Computed values

| Compound | Symmetry | System | Theory | Remark | Valence band maximum below the vacuum level [eV] |
|---|---|---|---|---|---|
| HfO2 | Pmn21 | (010) surface, 10.2 Å film | GGA-PBEsol | - | 7.93 |
| Mo1 S1 Se3 W1 | Pm, #6 | nanosheet, 1 layer | rev-vdW-DF2 | doubtful | 5.71 |
| La2 O5 Sr2 | Cmce, #64 | (001) facet, 13.6 Å film | r²SCAN | - | 4.03 |
| cadmium cyanamide | I-42d, #122 | (110) facet, 10.3 Å film | r2SCAN+D3(BJ) | - | 6.14 |